First-principles data

Calculations on an O atom (bonded to 2 In and 1 Ga; 3.05 Å from the defect) at an O vacancy holding two H (charge 0; as two H on metals; the missing O was bonded to 1 In and 2 Ga; nearest metals Ga at 2.0 Å, Ga at 2.1 Å, In at 2.4 Å, In at 2.9 Å and Ga at 3.6 Å) in amorphous In-Ga oxide (In:Ga = 2:1) with r2SCAN (remark: such values missed their lab check; a learned potential made the glass) yield a quadrupole coupling C_Q of ¹⁷O of 4.64 MHz and a field-gradient asymmetry η of 0.58.
With rev-vdW-DF2 with HSE06 band edges, we obtain for an iodine atom occupying a selenium lattice site in antimonselite (Sb₂Se₃) (on the 4c site with 3 Sb neighbours at a mean 2.76 Å, with the pure elements as reservoirs) (remark: a lower state may be missing; not checked against measurements) a formation energy with Fermi level in mid gap of 0.06 eV and a most stable charge with Fermi level in mid gap of 1 e.
Calculations on an In atom (bonded to 6 O; 2.74 Å from the defect) at interstitial H (charge +1; as a hydroxyl; nearest metals Ga at 2.4 Å, Ga at 2.5 Å, In at 2.6 Å, In at 2.6 Å and In at 2.7 Å) in amorphous indium-gallium oxide (1:1 In:Ga) with LAK on r2SCAN geometries (remark: such values missed their lab check, which had only other elements; a learned potential made the glass) yield a quadrupole coupling C_Q of ¹¹⁵In of -267 MHz.
Calculations on an N atom (bonded to 2 H at 1.01 to 1.04 Å and 2 Si at 1.77 to 1.93 Å; 4.1 Å from the defect's centre; 1.4 Å into the amorphous Si3N4 from the interface at the N face (000-1) of Al0.25Ga0.75N) at an N vacancy (charge +3; 3.7 Å into the amorphous Si3N4 from the interface at the N face (000-1) of Al0.25Ga0.75N) in a stack of Al₀.₂₅Ga₀.₇₅N capped with Si₃N₄ on its polar surfaces with HSE06 ΔSCF (remark: atoms' shifts narrowly missed their lab check; one small model of the interface; includes a wider rearrangement of the stack; atoms move off their sites; a bond of the stack has broken; includes this model's interface dipole) yield a core-level N 1s binding-energy shift (relative to the mean line inside the Al0.25Ga0.75N without the defect) of 3.57 eV.
With LDA, we obtain for Pca2₁ Hf₀.₅Zr₀.₅O₂ with 3.12% Ba on cation sites, compensated by vacancies on 1.56% of O sites ((001) film at +2% biaxial strain, one quasi-random Zr16Hf15BaO63 cell, lowest unconstrained path found for polarization reversal in 32 formula units) (remark: not checked against measurements; the path passes a structure below both polar states; its saddle is one of uniform reversal) a switching barrier of 25.5 meV per formula unit.
Calculations on Ca on Hf's site next to Zr on Hf's site in monoclinic HfO2 [P21/c] (charge -2, atom: Ca with 7 O at 2.20 to 2.40 Å, part of the defect) with r2SCAN ΔSCF (remark: such values missed their lab check, which had only other elements) yield a core-level Ca 2p binding-energy shift (relative to Ca on Hf's site at charge -2) of 0.03 eV, an initial-state part of the Ca 2p shift (relative to Ca on Hf's site at charge -2) of 0.04 eV and a final-state (screening) part of the Ca 2p shift (relative to Ca on Hf's site at charge -2) of -0.01 eV.
Calculations on vacancy-mediated iridium diffusion in MoC [#187] (on C's site, paired with a vacancy of C) with PBEsol on r2SCAN geometries (remark: the same calculation in r2SCAN missed its lab check; may not be converged with the cell's size; an upper bound) yield an activation energy of diffusion at a fixed vacancy concentration of 1.92 eV.
With r2SCAN+rVV10//rev-vdW-DF2, we obtain for the reaction Si3H8* → SiH3SiH2* + SiH3* on Ni-terminated δ-Ni2Si(100) (axes b < a < c) precovered with 2.9 PF3 per nm² (1.05 nm² cell) (remark: not checked against measurements; the layer rearranges into a higher form than its reference, and a lower one may exist; an adsorbate has partly split; it may split as it lands) a reaction energy (each species adsorbed separately) of -1.35 eV.
With r2SCAN-D4//ωB97X-D3(BJ), we obtain for the gas-phase protolysis Co(tmeda)Cl2 + HN(CH3)2 → Co(N(CH3)2)(tmeda)Cl + HCl (tmeda: tetramethylethylenediamine) (remark: the same calculation in ωB97M-V missed its lab check on transition metals' reaction enthalpies) a reaction enthalpy at 298 K of 118.7 kJ/mol.
Calculations on a rhenium atom occupying an indium lattice site in zincblende InP [#216] (in its lowest form at each charge) with r2SCAN yield a transition level above valence band (+2/+1) of 0.08 eV, a pressure coefficient of the transition level's height above the valence band (+2/+1) of -29 meV/GPa and a pressure coefficient of the transition level's depth below the conduction band (+2/+1) of 115 meV/GPa.
Calculations on an O atom (bonded to 2 In and 1 Zn; 2.54 Å from the defect) at interstitial H (charge -1; as H on metal; nearest metals Zn at 1.6 Å, In at 1.9 Å, Zn at 2.7 Å, Zn at 3.0 Å and Zn at 3.1 Å) in amorphous indium-zinc oxide (1:3 In:Zn) with LAK on r2SCAN geometries (remark: such values missed their lab check; a learned potential made the glass; usually not the lowest form at this charge) yield a quadrupole coupling C_Q of ¹⁷O of 4.77 MHz.
With r2SCAN, we obtain for an O atom (bonded to 4 In at 2.09 to 2.28 Å) (the higher in coupling of 2 such) in amorphous indium-zinc oxide (5:1 In:Zn) (defect-free, quenched sample 5) (remark: such values missed their lab check; a learned potential made the glass) a quadrupole coupling C_Q of ¹⁷O of 2.36 MHz and a field-gradient asymmetry η of 0.81.